DFT results

Ba₂ZnSi₃ (space group Fmmm, no. 69), neutral vacant Si site (site 1 of 2), 24-atom supercell; r²SCAN; average outward displacement of the defect's nearest neighbors: 0.055 angstrom; largest displacement of a host atom: 0.192 angstrom
Pd₂Au₂Ag₃ (space group C2/m, no. 12), (100) surface, 8.8 Å thin film; optB86b-vdW; E_vac − E_F: 4.78 eV
PtPd₈ (space group I4/mmm, no. 139); HSE12; DOS within ~0.4 eV of E_F: 1.156 states/eV per atom
CsKNa₂Te₂ (space group P4mm, no. 99), neutral vacant Na site, 24-atom supercell; LAK; calculated largest gap near E_F: 2.380 eV; calculated ε(lowest unoccupied) − ε(highest occupied): 0.000 eV
SrMgAu (space group Pnma), (001) surface, 17.8 Å film; LDA; E_vac − E_F: 1.80 eV
HfNb₂Ga₂ (space group P4/mbm, no. 127), (100) surface, 10.5 Å thin film; HISS; DOS within ~0.2 eV of E_F: 0.686 states/eV per atom
PtCu₂ (space group P3̄m1, no. 164), (101̄0) surface, 6.9 Å thin film; PET-MAD-S 1.6 (machine-learned potential); surface energy σ: 1.92 J/m²
RbK3Cl8 (space group P1); PBEsol; atomic volume: 32.2 Å³ per atom
Ni₂InBi (space group P6̄m2, no. 187); SCAN+rVV10; DOS within ~0.4 eV of E_F: 0.613 states/eV per atom
GeSb₃Se₆ (space group P1, no. 1), Cl-for-Se substitution (next to 1 Ge and 1 Sb), 1/18 substitution; HSEsol (remark: doubtful: the cells may differ in a second way, such as a distortion that only some of them made, so their differences needn't come from the stated change); DOS within ~0.4 eV of E_F: 0.332 states/eV per atom
LaRhNiSnSb (space group Cmme); PBEsol; DOS within ~0.4 eV of E_F: 0.579 states/eV per atom
Ta₅Si₃ (pentatantalum trisilicide) (space group Fmmm, no. 69), Pd-for-Si substitution (9-fold site), 1/12 substitution; HSE06; substitutional energy: 1.37 eV
CsGaSe₂ (space group C2/c, no. 15), In-for-Ga substitution, 1/8 substitution; HSE06; calculated largest gap near E_F: 3.365 eV; calculated ε(lowest unoccupied) − ε(highest occupied): 3.365 eV
Ca₂AgO₆At (space group R3, no. 146), neutral vacant Ag site, 40-atom supercell; HSE06 (remark: doubtful); calculated largest gap near E_F: 0.496 eV; net spin magnetization integrated over the cell: 0.997 μB; max. atomic spin moment m_s: 0.187 μB
SrRhO₆I (space group P312, no. 149), (112̄0) surface, 5.2 Å thin film; r²SCAN; conduction band minimum below the vacuum level: 4.68 eV
YScSe₂ (space group R3m, no. 160); BEEF-vdW (remark: doubtful: it includes the strain energy of another functional's geometry); formation enthalpy: -1.65 eV/atom
NbWMo2Te8 (space group P-6m2), As substituting for Te (site 4 of 4), 1 in 32; rVV10 (remark: doubtful: the cells may differ in a second way, such as a distortion that only some of them made, so their differences needn't come from the stated change); DOS within ~0.4 eV of E_F: 0.422 states/eV per atom
Sc₃Zr₅N₈ (space group R3̄m, no. 166), neutral vacant Sc site, vs. pure elements, 32 atoms/cell; PBEsol; formation energy: 4.55 eV
Ba2CdSe3 (space group Pnma), Ga substituting for Cd, 1 in 8; HSE06 (remark: doubtful: it includes the strain energy of another functional's geometry); substitutional energy: 1.01 eV
PtAu4Ag4 (space group I4/mmm), (001) surface, 6.2 Å film; r²SCAN; avg. NN distance r_NN: 2.833 angstrom; slab thickness d between the centres of the outermost atoms: 4.143 angstrom; smallest interatomic separation: 2.804 angstrom
Ba₂Ga₃Al₄Ge (space group P4̄m2, no. 115), neutral vacant Ga site (4-fold site), vs. pure elements, 40 atoms/cell; BEEF-vdW (remark: doubtful: it includes the strain energy of another functional's geometry); formation energy: 1.14 eV
Mo₄Ni₃ (space group P6/mmm, no. 191), Cu-for-Ni substitution, 8.33% Cu-doped; HSE06 (remark: doubtful: the cells may differ in a second way, such as a distortion that only some of them made, so their differences needn't come from the stated change); DOS within ~0.4 eV of E_F: 0.737 states/eV per atom
Rb₃AuI₂ (space group I4/mmm, no. 139), (100) surface, 7.6 Å thin film; WC; valence band maximum below the vacuum level: 4.44 eV
Ba₂Sc₂O₅ (space group Cm, no. 8); GW (G₀W₀@r2SCAN); calculated largest gap near E_F: 4.064 eV; calculated ε(lowest unoccupied) − ε(highest occupied): 4.064 eV
TiSe₂ (titanium(IV) selenide), S-for-Se substitution in a sheet, 1/24 substitution; r²SCAN; E_vac − E_F: 5.42 eV
CsBeF₃ (space group P2₁2₁2₁, no. 19), (100) surface, 9.6 Å thin film; HISS+SOC; calculated energy band gap: 8.73 eV
Au3Cu2, (001) film, about 13 Å thick ({111} on the underlying tetragonal axes), with Zn for the outermost Au; r²SCAN; E_vac − E_F: 4.57 eV
AuCu2Sn3 (space group R-3c), neutral Cu vacancy, 24-atom cell; HISS; DOS within ~0.4 eV of E_F: 0.291 states/eV per atom
LiScAs₂O₇ (space group C2, no. 5), neutral vacant O site (site 2 of 4), 33-atom supercell; ωB97X; calculated largest gap near E_F: 10.05 eV; calculated ε(lowest unoccupied) − ε(highest occupied): 10.05 eV
TiAgIn (space group C2/m, no. 12), (100) surface, 7.1 Å thin film; HSE12 (remark: doubtful: it includes the strain energy of another functional's geometry); surface energy σ: 1.23 J/m²
ZnHfN₂ (space group P3m1, no. 156), (112̄0) surface, 6.5 Å thin film; r2SCAN+rVV10; surface energy σ: 1.91 J/m²
HfTa4Si3 (space group I4/mcm), (101) surface, 6.8 Å film; optB88-vdW; E_vac − E_F: 3.81 eV